* AgCrP2Se6, sheet, +1.2% uniaxial strain in its plane, at right angles to a shortest lattice vector: DFT (LDA) electron affinity 4.64 eV
* Ga4S3Te3 (C2/m): DFT (r2SCAN) (remark: doubtful: it includes the strain energy of another functional's geometry) energy of formation -0.37 eV/atom
* GaS, sheet, +1.2% biaxial strain in its plane: HSE06@PBE electron affinity 3.83 eV
* GePb2C2 (R3m), at 3 GPa: r2SCAN+SOC density of states within about 0.2 eV of the Fermi level 0.321 states/eV per atom